Simulation summary

LaSbIn2O6 (space group P-3m1) | HSE06@PBE | computed min. direct gap 3.525 eV
zirconia (space group Fm-3m), on the lattice of CeO2 | PET-OMat-S (machine-learned potential) | lowest zone-center optical phonon frequency (negative if imaginary) -157.0 cm-1
Sc2In2GaN5 (space group R3m) | PET-OMat-S (machine-learned potential) (remark: without LO-TO splitting) | top zone-centre optical mode 621 cm-1
TiWO5 (space group I4mm) | DFT (r2SCAN) (remark: doubtful) | harmonic mean of the directional hole effective masses 1.453 m_e
PbIn2ZrO6 (space group R32) | TPSS | V/N 13.7 Å3/atom
TlGa3AlN5 (space group R3m) | DFT (r2SCAN) | V/N 12.3 Å3/atom
In3AlSb2As2 (space group C2) | PBEsol0 | computed min. direct gap 1.144 eV
In3GaAs2Sb2 (space group P-4m2), -0.75% biaxial strain in the (001) plane | DFT (PBE) | computed electronic band gap 0.00 eV